compound; system; functional; remark; net Ni growth per cycle (100 °C) [atoms/nm²]
thermal ALD of Ni on Ni(111) from Ni(tmeda)Cl2, then CH3OH; doses: 10 Pa for 2 s then 100 Pa for 10 s, with 5 s purges, tmeda: tetramethylethylenediamine; a mean-field microkinetic model on r²SCAN+rVV10//rev-vdW-DF2 (worse than guessing on published processes); "this model missed its lab check; the model has no sink for the precursor's carbon, so any that stays limits growth; the precursor may be bound too weakly, as this method favours another spin; no growth of Ni, with solid C favoured; that may be false, as this functional puts deposition too far uphill"; 0.00